{"compound": "CsFeH6MgRb", "space_group": "P3m1, trigonal", "method": "PET-OMat-S (machine-learned potential)", "formation energy [eV per atom]": -0.3}
{"compound": "Co2GeMoSi2Ti3", "space_group": "Pm, monoclinic", "method": "r2SCAN+rVV10", "formation energy [eV per atom]": -0.7}
{"compound": "Ag2Co2Cu", "space_group": "C2/m, monoclinic", "method": "PET-OMat-S (machine-learned potential)", "formation energy [eV per atom]": 0.3}
{"compound": "BH3Na", "space_group": "P-1, triclinic", "method": "GGA-PBEsol", "formation energy [eV per atom]": -0.3}